{"compound": "bare W(110)", "system": "O atom (bonded to O, and to W of the surface) of intact adsorbed O2, coverage 0.88 per nm²", "method": "r²SCAN ΔSCF on r²SCAN+rVV10 geometries", "remark": "not checked against measurements; at best metastable, as a reacted form is lower", "XPS chemical shift of O 1s vs. O bonded to 2 H in H₂O(g) (adsorbate-free surface work function added) [eV]": -2.55, "O 1s binding-energy shift excluding final-state relaxation, with the pre-adsorption surface work function added (reference: O bonded to 2 H in gas-phase H₂O) [eV]": 3.86, "final-state (FS) term of the O 1s CLS (ref. O bound to 2 H in H₂O gas, adsorbate-free surface WF added) [eV]": -6.41}
{"compound": "overlayer of Al₂O₃ on (001)-oriented In₀.₅Ga₀.₅As terminated by cations", "system": "O atom (bonded to 1 Ga at 1.83 Å, 1 Al at 1.86 Å and 1 In at 2.24 Å; 1.8 Å from the defect's centre; 0.4 Å into the amorphous Al2O3 from the interface) at a Ga dangling bond (backed by two As and one O) (charge +1; 0.8 Å into the In0.5Ga0.5As from the interface) in a stack", "method": "PBEsol ΔSCF on HSE06 geometries", "remark": "atoms' shifts narrowly missed their lab check; one small model of the interface; the alloy is an ordered stand-in", "ΔBE (O 1s, same atom, with defect minus without) [eV]": 0.49, "initial-state contribution to the O 1s core-level shift relative to the same atom without the defect [eV]": 0.64, "screening part of the defect-induced O 1s core-level shift (same atom, with vs. without the defect) [eV]": -0.15}
{"compound": "HfO₂/SiO₂/Si(001)", "system": "O atom (bonded to 2 Si at 1.64 to 1.68 Å with an angle of 140°; 5.8 Å from the defect's centre; 0.1 Å into the Si from the Si/SiO2 interface at the channel's upper face) at interstitial H (charge -1; 1.4 Å into the amorphous SiO2 from the Si/SiO2 interface at the channel's upper face) in a stack", "method": "PBEsol ΔSCF on HSE06 geometries", "remark": "atoms' shifts narrowly missed their lab check; one small model of the interface", "ΔBE (O 1s, same atom, with defect minus without) [eV]": -0.30, "initial-state contribution to the O 1s core-level shift relative to the same atom without the defect [eV]": -0.28, "screening part of the defect-induced O 1s core-level shift (same atom, with vs. without the defect) [eV]": -0.02}
{"compound": "non-crystalline HfO₂ layer over a non-crystalline Al₂O₃ underlayer", "system": "O atom (bonded to 1 Al at 1.74 Å and 2 Hf at 2.09 to 2.35 Å; 3.0 Å from the defect's centre; 0.2 Å into the amorphous HfO2 from the interface) at an O vacancy with added H (charge +1; 0.5 Å into the amorphous HfO2 from the interface) in a stack", "method": "r²SCAN ΔSCF on HSE06 geometries", "remark": "atoms' shifts narrowly missed their lab check; one small model of the interface; includes a wider rearrangement of the stack; atoms move off their sites", "core-level shift (CLS) of O 1s from its mean binding energy inside the pristine (defect-free) amorphous HfO₂ [eV]": -0.10}
{"compound": "amorphous oxide of In and Zn in the atomic ratio 2:1", "system": "O atom (of a hydroxyl; neighbours Zn at 1.96 Å (which has 4 O), In at 2.30 Å (6 O), In at 2.30 Å (5 O); H at 0.975 Å; 0.98 Å from the defect) at interstitial H (charge +1; as a hydroxyl; nearest metals In at 2.6 Å, Zn at 2.6 Å, In at 2.7 Å, In at 2.7 Å and In at 3.0 Å)", "method": "HSE06 ΔSCF on r²SCAN geometries", "remark": "a learned potential made the glass; includes a lasting rearrangement of the glass; without the cell's charged background, about 0.2 eV higher per unit of positive charge", "O 1s core-level binding energy shift relative to the O average in the defect-free film [eV]": 1.90}
{"compound": "a-Al₂O₃ (7.2 OH/nm²)", "system": "O atom (bonded to C and Ti; one of 2 alike) of intact adsorbed Ti(OiPr)4, adsorption density 0.45 nm⁻²", "method": "HSE06 ΔSCF on r²SCAN+rVV10 geometries", "remark": "not checked against measurements; one small patch, and a learned potential made the glass; the surface is metastable, as it has a lower form; a bond of the surface opens", "O 1s core-level shift (CLS) vs. O bonded to C and Ti in gas-phase Ti(OiPr)4 [eV]": 0.40}
{"compound": "a-SiO₂ (4.1 OH/nm²)", "system": "O atom (bonded to H, and to Si of the surface; donating an H bond to O) of intact adsorbed OH, adsorption density 0.69 nm⁻²", "method": "PBEsol ΔSCF on r²SCAN+rVV10 geometries", "remark": "not checked against measurements; one small patch, and a learned potential made the glass; the surface is metastable, as it has a lower form; a bond of the surface opens", "ΔBE(O 1s) vs. gas-phase H₂O (reference O bonded to 2 H) [eV]": -2.15}
{"compound": "adsorbate-free cubic-phase TaN(100) with structural distortion", "system": "O atom (bonded to H and C, and to Ta of the surface) of intact adsorbed EtCOOH, adsorption density 0.65 nm⁻²", "method": "r²SCAN ΔSCF on r²SCAN+rVV10 geometries", "remark": "not checked against measurements; the thin slab distorts; the surface is metastable, as it has a lower form; the slab is probably too thin, so it may be 0.4 eV off; at best metastable, as a reacted form is lower", "core-level O 1s binding-energy shift (relative to O bonded to H and C in gaseous EtCOOH, after adding the adsorbate-free surface's work function) [eV]": -3.00, "initial-state part of the O 1s shift (relative to O bonded to H and C in gaseous EtCOOH, after adding the adsorbate-free surface's work function) [eV]": 0.13, "final-state (screening) part of the O 1s shift (relative to O bonded to H and C in gaseous EtCOOH, after adding the adsorbate-free surface's work function) [eV]": -3.13}
{"compound": "amorphous InGaZnO_x (In/Ga/Zn molar ratio 2/3/1)", "system": "O atom (neighbours Ga at 1.82 Å (which has 4 O), Ga at 1.82 Å (4 O), Zn at 2.15 Å (5 O); 2.85 Å from the defect) at interstitial H (charge -1; as H on metal; nearest metals In at 1.8 Å, In at 2.1 Å, Ga at 2.7 Å, Ga at 2.8 Å and In at 3.2 Å)", "method": "r²SCAN ΔSCF", "remark": "not checked against measurements; a learned potential made the glass; the structure isn't a minimum in HSE06; usually not the lowest form at this charge; includes a lasting rearrangement of the glass; without the cell's charged background, about 0.2 eV higher per unit of positive charge", "O 1s core-level binding energy shift relative to the O average in the defect-free film [eV]": 0.11}
{"compound": "amorphous InGaZnO_x (In/Ga/Zn molar ratio 5/1/3)", "system": "O atom (of a hydroxyl; neighbours Zn at 2.10 Å (which has 5 O), In at 2.16 Å (6 O), In at 2.23 Å (5 O); H at 0.977 Å; 0.98 Å from the defect) at interstitial H (charge +1; as a hydroxyl; nearest metals Zn at 2.4 Å, Zn at 2.5 Å, Zn at 2.5 Å, In at 2.6 Å and In at 2.7 Å)", "method": "LAK ΔSCF on r²SCAN geometries", "remark": "a learned potential made the glass; the structure isn't a minimum in HSE06; includes a lasting rearrangement of the glass; without the cell's charged background, about 0.2 eV higher per unit of positive charge", "O 1s core-level binding energy shift relative to the O average in the defect-free film [eV]": 1.79}
{"compound": "amorphous In-Ga oxide (In:Ga = 2:1)", "system": "O atom (neighbours In at 2.07 Å (which has 5 O), In at 2.07 Å (5 O), In at 2.09 Å (6 O)), defect-free, quenched sample 6", "method": "LAK ΔSCF on r²SCAN geometries", "remark": "not checked against measurements; a learned potential made the glass", "O 1s core-level binding energy shift relative to the O average in the defect-free film [eV]": -0.45}
{"compound": "non-crystalline Al₂O₃ layer over a non-crystalline In₃GaZn₂O₈ underlayer", "system": "O atom (bonded to 1 Ti at 1.74 Å, 1 Al at 1.97 Å and 1 In at 2.44 Å; bonded to the added Ti; 0.7 Å into the amorphous In3GaZn2O8 from the interface) at Ti on In's site with added H (charge +2; 1.9 Å into the amorphous In3GaZn2O8 from the interface) in a stack", "method": "r²SCAN ΔSCF on HSE06 geometries", "remark": "atoms' shifts narrowly missed their lab check; one small model of the interface", "core-level shift (CLS) of O 1s from its mean binding energy inside the pristine (defect-free) amorphous In₃GaZn₂O₈ [eV]": 0.57}
{"compound": "AlN(0001) with 0.75 ML NH₂ and 0.25 ML NH₃ together capping every top Al atom", "system": "O atom (in CO2; bonded to C; accepting an H bond from N) of reacted CO2 (turned into CH2NO2 (with NH2 from the slab, on Al)), adsorption density 1.00 nm⁻²", "method": "PBEsol ΔSCF on r²SCAN+rVV10 geometries", "remark": "not checked against measurements; the slab has an unscreened polarization field; other products may be lower", "O 1s XPS chemical shift referenced to the O atom bonded to C in the free CO₂ molecule [eV]": -5.91}
{"compound": "amorphous oxide of In and Zn in the atomic ratio 1:1", "system": "O atom (of those within 4 Å) whose 1s level changes most at an O vacancy (charge +2)", "method": "HSE06 ΔSCF on r²SCAN geometries", "remark": "not checked against measurements; a learned potential made the glass; without the cell's charged background, about 0.2 eV higher per unit of positive charge; some sites aren't minima in HSE06; some sites include a lasting rearrangement of the glass", "ΔEB(O 1s) averaged over the 6 sites with a first coordination shell of 1 In and 3 Zn, measured from the mean O value in the film without defects [eV]": 0.63}
{"compound": "amorphous InGaZnO_x (In/Ga/Zn molar ratio 1/1/4)", "system": "O atom (neighbours Ga at 1.90 Å (which has 4 O), Zn at 2.03 Å (4 O), Zn at 2.14 Å (4 O), In at 2.17 Å (4 O)), defect-free quenched configuration #6", "method": "HSE06 ΔSCF on r²SCAN geometries", "remark": "not checked against measurements; a learned potential made the glass", "O 1s core-level binding energy shift relative to the O average in the defect-free film [eV]": 0.36}
{"compound": "HfO₂-covered Si(001)", "system": "O atom (bonded to 1 Si at 1.64 Å and 2 Hf at 2.26 to 2.39 Å; 3.0 Å from the defect's centre; 1.4 Å into the amorphous HfO2 from the interface) at an O vacancy with added F (charge +1; 0.5 Å into the amorphous HfO2 from the interface) in a stack", "method": "HSE06 ΔSCF", "remark": "atoms' shifts narrowly missed their lab check; one small model of the interface", "core-level shift (CLS) of O 1s from its mean binding energy inside the pristine (defect-free) amorphous HfO₂ [eV]": 0.64}
{"compound": "amorphous oxide of Ga and Zn in the atomic ratio 1:1", "system": "O atom (neighbours Ga at 1.83 Å (which has 4 O), Ga at 1.84 Å (4 O), Zn at 2.08 Å (4 O); 2.72 Å from the defect) at interstitial H (charge -1; as H on metal; nearest metals Zn at 1.7 Å, Zn at 1.8 Å, Ga at 3.0 Å, Ga at 3.1 Å and Ga at 3.1 Å)", "method": "LAK ΔSCF on r²SCAN geometries", "remark": "not checked against measurements; a learned potential made the glass; usually not the lowest form at this charge; without the cell's charged background, about 0.2 eV higher per unit of positive charge", "O 1s core-level binding energy shift relative to the O average in the defect-free film [eV]": -0.60}
{"compound": "non-crystalline HfO₂ layer over a non-crystalline InGaZn₄O₇ underlayer", "system": "O atom (bonded to 1 H at 1.00 Å, 2 Zn at 2.04 to 2.05 Å and 1 In at 2.14 Å; bonded to the added H; 2.2 Å into the amorphous InGaZn4O7 from the interface) at an O vacancy with added 2 H (charge +4; 2.0 Å into the amorphous InGaZn4O7 from the interface) in a stack", "method": "r²SCAN ΔSCF on HSE06 geometries", "remark": "atoms' shifts narrowly missed their lab check; one small model of the interface; includes a wider rearrangement of the stack; the passivant doesn't stay bonded at the defect", "ΔBE (O 1s, same atom, with defect minus without) [eV]": 2.42}
{"compound": "GaN(10-10), with one NH2 on each top Ga and one H on each top N", "system": "O atom (in C2H3O2, which has no bond to the surface; bonded to C; accepting 2 H bonds from N; one of 2 alike) of reacted acetic acid (split into C2H3O2 (with no bond to the surface) and H (on N)), coverage 1.01 per nm²", "method": "r²SCAN ΔSCF on r²SCAN+rVV10 geometries", "remark": "not checked against measurements; other products may be lower", "O 1s XPS chemical shift referenced to the O atom bonded to C in the free AcOH molecule [eV]": -3.24, "O 1s binding-energy shift excluding final-state relaxation, relative to O bound to C in gaseous AcOH [eV]": -1.36, "final-state effect on the O 1s core-electron binding energy shift from O bonded to C in gaseous AcOH [eV]": -1.88}
{"compound": "monoclinic HfO₂", "system": "In–Sn complex (InHf–SnHf), charge -1, atom: O with 2 Hf at 2.12 to 2.24 Å, 1 Sn at 2.14 Å and 1 In at 2.26 Å, 2.1 Å from the defect", "method": "PBEsol ΔSCF on r²SCAN geometries", "remark": "such values missed their lab check", "O 1s XPS chemical shift vs. the equivalent site in the defect-free crystal [eV]": -0.37, "ΔEB(O 1s) relative to the perfect-crystal O site average [eV]": -0.14}
{"compound": "amorphous In-Ga-Zn oxide (In:Ga:Zn = 1:4:1)", "system": "O atom (neighbours Ga at 1.88 Å (which has 4 O), Ga at 1.95 Å (5 O), Ga at 1.95 Å (4 O); 3.85 Å from the defect) at an O vacancy (charge 0; the missing O was bonded to 2 Ga and 1 Zn; nearest metals Ga at 1.5 Å, Ga at 1.6 Å, Zn at 2.7 Å, Ga at 3.0 Å and Ga at 3.5 Å)", "method": "r²SCAN ΔSCF", "remark": "not checked against measurements; a learned potential made the glass", "O 1s core-level binding energy shift relative to the O average in the defect-free film [eV]": 0.83}
{"compound": "amorphous In-Ga oxide (In:Ga = 1:2)", "system": "O atom (neighbours Ga at 1.86 Å (which has 4 O), Ga at 1.89 Å (5 O), In at 2.13 Å (4 O); 3.47 Å from the defect) at interstitial H (charge -1; as H on metal; nearest metals Ga at 1.6 Å, In at 1.9 Å, Ga at 2.9 Å, Ga at 3.3 Å and In at 3.6 Å)", "method": "LAK ΔSCF on r²SCAN geometries", "remark": "not checked against measurements; a learned potential made the glass; usually not the lowest form at this charge; without the cell's charged background, about 0.2 eV higher per unit of positive charge", "O 1s core-level binding energy shift relative to the O average in the defect-free film [eV]": 0.32}
{"compound": "amorphous Ga-Zn oxide (Ga:Zn = 1:2)", "system": "O atom (neighbours Ga at 1.82 Å (which has 4 O), Zn at 1.95 Å (4 O), Zn at 1.96 Å (4 O)), defect-free, quenched sample 5", "method": "LAK ΔSCF on r²SCAN geometries", "remark": "not checked against measurements; a learned potential made the glass", "O 1s core-level binding energy shift relative to the O average in the defect-free film [eV]": 0.08}
{"compound": "hafnon (HfSiO₄)", "system": "Al–Ti complex (AlSi–TiHf), charge -1, atom: O with 1 Al at 1.75 Å, 1 Ti at 1.89 Å and 1 Hf at 2.27 Å, 1.7 Å from the defect", "method": "r²SCAN ΔSCF", "remark": "such values missed their lab check", "O 1s core-electron binding energy shift (ΔCEBE) relative to the pristine lattice [eV]": -1.12, "initial-state O 1s binding-energy shift with respect to the pristine crystal [eV]": -0.54, "screening contribution to the O 1s binding-energy shift with respect to the pristine crystal [eV]": -0.58}